formula, symmetry, case, functional, remark, result
B3 AlAs, -, "O substituting for As, charge +1, C3v symmetry, local vibrational mode: the 3rd highest of 5, mostly of atoms other than the defect's O, degenerate, in a phonon gap", RPBE at r2SCAN's lattice, "its lab check passed, but had no case like this; the structure may be metastable in r2SCAN", "ω_harm (64-site cell, 1 k-point) 314 cm^-1"
α-cristobalite SiO2(101) with 4.9 single silanols per nm², -, "band of the Si-O stretch of OH bonded to Hf and Si (one mode per cell) at the reacting site before the step O-HfCl3* + O → O-HfOCl2* + Cl (earlier: HfCl4 binds at O-H and loses Cl as HCl), 1.6 nm² cell", r2SCAN+rVV10, "such values missed their lab check in r2SCAN+rVV10; less sure, as it couples to atoms that were held", ω_harm 829 cm^-1; ν̃_harm with H replaced by ²H 809 cm^-1
clean (0001) face of α-phase Al₂O₃, -, "band of the Si-O stretch of O bonded to three Al and Si (mixed with the symmetric Al-O stretch of O bonded to three Al and Si; one mode per cell) at the reacting site after the step SiMe3(NMe2) → SiMe3* + NMe2*, in-plane cell area of 1.4 nm²", rev-vdW-DF2, "such values missed their lab check in r2SCAN+rVV10; other bonds also changed, which the equation doesn't show; the product may have lower forms; less sure, as it couples to atoms that were held", ω_harm 685 cm^-1
bare Si(001)-2×1, -, "band of the bend of H bonded to Si and Sn (the higher in wavenumber of 2 such; one mode per cell) at the reacting site after the step SnH4(g) → SnH3* + H* (at neighbouring atoms of two dimers in one row (bare Si and bare Ge)), in-plane cell area of 2.4 nm²", DFT-PBEsol, the product may have lower forms, ω_harm 624 cm^-1
pristine Rh(111), -, "band of the skeletal bend at CH bonded to two C and Ru (mixed with the skeletal bend at Ru bonded to five C and three Rh; bend of CH bonded to two C and Ru; the higher in wavenumber of 2 such; 2 modes per cell) at the reacting site after the step RuCp2 → Ru(C5H5)* + C5H5*, in-plane cell area of 1.0 nm²", r2SCAN+rVV10, such values missed their lab check in r2SCAN+rVV10; the product may have lower forms, intensity-weighted ⟨ν̃_harm⟩ 826 cm^-1
"anatase (001) surface of TiO₂, hydroxylated with 4.7 terminal OH per nm²", -, "band of the bend of OH bonded to Ti (mixed with the torsion of OH bonded to Ti; the highest in wavenumber of 4 such; 2 modes per cell), in-plane cell area of 1.3 nm²", r2SCAN+rVV10, such values missed their lab check in r2SCAN+rVV10; the real surface's full reconstruction is left out, intensity-weighted ⟨ν̃_harm⟩ 989 cm^-1; ν̃_harm with H replaced by ²H 725 cm^-1
amorphous InGaZnO4 with 6.9 OH per nm², -, "band of the O-H stretch of OH bonded to Ga (one mode per cell) at the reacting site before the step O-GaMe2* + H2O → O-GaMe(OH)* + CH4 (earlier: GaMe3 binds at O-H and loses Me as CH4), 1.2 nm² cell", rev-vdW-DF2, "such values missed their lab check in r2SCAN+rVV10; one small patch, and a learned potential made the glass", ω_harm 3677 cm^-1
hydroxylated (-111) surface of monoclinic HfO₂ with 2.3 terminal OH/nm² and 2.3 bridging OH/nm², -, "band of the antisymmetric Si-C stretch of CH3 bonded to Si (mixed with the rock of CH3 bonded to Si; 2 modes per cell) at the reacting site after the step O-H* + SiMe3(NMe2) → O-SiMe3* + HNMe2, in-plane cell area of 1.3 nm²", DFT-PBEsol, such values missed their lab check in r2SCAN+rVV10; the product may have lower forms, intensity-weighted ⟨ν̃_harm⟩ 660 cm^-1
monoclinic ZrO₂, -, "C substituting for O complexed with C substituting for O, charge +1, at a 3-fold site of O, C1 symmetry, local vibrational mode: the only one, mainly a stretch of C-C", HSE06 at r2SCAN's lattice, "its lab check passed, but had no case like this", harmonic vibrational wavenumber 1689 cm^-1
"ruthenium(0001) carrying a quarter monolayer of oxygen in hcp hollows, (2×2)", -, "band of the rock of CH3 bonded to C (the higher in wavenumber of 2 such; one mode per cell) at the reacting site after the step Pt(MeCp)Me3 → Pt(MeCp)Me2* + Me*, in-plane cell area of 1.0 nm²", rev-vdW-DF2, such values missed their lab check in r2SCAN+rVV10; the product may have lower forms, ω_harm 1005 cm^-1
zinc-blende InP, No. 216, "Si substituting for In complexed with O substituting for P, charge +2, Cs symmetry, local vibrational mode: the 3rd highest of 7 found about its light atoms", DFT (r2SCAN), "the defect has a further local mode, which wasn't calculated", "harmonic vibrational wavenumber 401 cm^-1; ω_harm (64-site cell, 1 k-point) 400 cm^-1; harmonic wavenumber after ¹⁶O → ¹⁸O isotopic substitution of the defect's oxygen 398 cm^-1; harmonic wavenumber for ²⁸Si → ³⁰Si isotopic substitution at the Si atom of the defect 394 cm^-1"
zincblende ZnS(110) surface with one H₂S adsorbed per surface Zn atom and 1/3 of the molecules dissociated to SH + H, -, "loss peak (mostly the S-H stretch of hydrogen-bonded SH2 bonded to Zn) in the infrared difference spectrum (after less before, reacting groups only, field normal to the surface, 20 cm-1 line width) of the step S-H* + HfCl4 → S-HfCl3* + HCl, in-plane cell area of 1.2 nm²", r2SCAN+rVV10, the product may have lower forms, ω_harm 2259 cm^-1
β-Si3N4(0001) with 6.0 NH2 and 6.0 NH per nm², -, "band of the symmetric N-H stretch of weakly hydrogen-bonded NH2 bonded to Hf and Si (one mode per cell) at the reacting site before the step N-Hf(NH2)(NMe2)2* + NH3 → N-Hf(NH2)2(NMe2)* + HNMe2 (earlier: Hf(NMe2)4 binds at N-H and loses NMe2 as HNMe2, then NH3 replaces the grafted group's NMe2 with NH2, releasing HNMe2), 1.5 nm² cell", r2SCAN+rVV10, such values missed their lab check in r2SCAN+rVV10, ω_harm 3455 cm^-1; ν̃_harm with H replaced by ²H 2500 cm^-1
argutite (GeO₂), -, "O vacancy complexed with N substituting for O, charge +4, C1 but nearly Cs symmetry, local vibrational mode: the highest of 2, mainly a stretch of O-N", PBEsol at r2SCAN's lattice, "its lab check passed, but had no case like this", harmonic vibrational wavenumber 1203 cm^-1
4H-SiC, -, "S substituting for C complexed with Mg substituting for Si, 4H polytype, charge +1, C3v symmetry, local vibrational mode: the 2nd highest of 2, mostly of atoms other than the defect's Mg, in a phonon gap", HSE06 at r2SCAN's lattice, "its lab check passed, but had no case like this", "ω_harm (96-site cell, 1 k-point) 650 cm^-1"
2H-WS2, P63/mmc, "N on S's site next to interstitial H, 2H polytype, at the measured lattice, charge 0, C3v symmetry, local vibrational mode: the 2nd highest of 4, a bend or wag of H across its bond to N, 2-fold degenerate", hybrid DFT (HSE06), -, harmonic vibrational wavenumber 934 cm^-1
adsorbate-free Ge(100) with tilted dimers in a p(2×2) arrangement, -, "band of the Mo-O stretch of O bonded to Mo (one mode per cell) at the reacting site after the step MoO2Cl* → MoO2* + Cl* (earlier: MoO2Cl2 dissociates at its bond to Cl), in-plane cell area of 1.3 nm²", rev-vdW-DF2, the product may have lower forms, ω_harm 916 cm^-1
cubic Y₂O₃, -, "Al substituting for Y complexed with Al substituting for Y, charge 0, C1 symmetry, local vibrational mode: the highest of 3, mainly a stretch of O-Al", HSE06 at r2SCAN's lattice, "its lab check passed, but had no case like this; the structure may be metastable in r2SCAN", harmonic vibrational wavenumber 659 cm^-1
pristine Ir(111), -, "band of the C-H stretch of CH bonded to two C and Co (5 modes per cell) at the reacting site after the step CoCp(CO)2 → Co(C5H5)(CO)* + CO*, in-plane cell area of 1.0 nm²", r2SCAN+rVV10, such values missed their lab check in r2SCAN+rVV10; the product may have lower forms, intensity-weighted ⟨ν̃_harm⟩ 3220 cm^-1; ν_anh (Morse estimate) 3094 cm^-1; ν̃_harm with H replaced by ²H 2385 cm^-1
zinc-blende SiGe, -, "Sb substituting for Si complexed with P substituting for Ge, an ordered alloy, charge 0, C3v symmetry, local vibrational mode: the only one, 2-fold degenerate", RPBE at r2SCAN's lattice, -, "ω_harm (64-site cell, 1 k-point) 461 cm^-1"
bare Mo(110), -, "band of the C-H stretch of CH bonded to two C and Mo (the lower in wavenumber of 2 such; one mode per cell) at the reacting site after the step aniline → NHPh* + H* (aniline dissociates at a bond to H), 1.1 nm² cell", DFT-PBEsol, such values missed their lab check in r2SCAN+rVV10; the product may have lower forms, ω_harm 2926 cm^-1